Calculated properties

compound; system; functional; remark; smallest-magnitude principal value of the ⁸⁷Sr hyperfine tensor [MHz]; ⁸⁷Sr principal hyperfine coupling constant of intermediate magnitude [MHz]; ⁸⁷Sr hyperfine principal component Azz (largest in magnitude) [MHz]
baddeleyite (zirconia); pair made of germanium on the zirconium site and strontium on the zirconium site, charge -1, spin 1/2, about C1 symmetry, nucleus: Sr with 7 O at 2.29 to 2.57 Å, part of the defect, 4.45 Å from the atom with the most spin; DFT-HSE06; "this charge is never the stable one; the isotropic part lacks core polarization"; -5.51; -5.53; -11.7
antiferrodistortive strontium titanate; osmium on the titanium site, charge +3, spin 1/2, about C1 symmetry, nucleus: Sr with 12 O at 2.67 to 2.89 Å, 3.45 Å from the atom with the most spin, mean of 2 alike; DFT-HSE06; "some of the distortion may be the host's own; the isotropic part lacks core polarization"; -0.68; -0.72; -1.37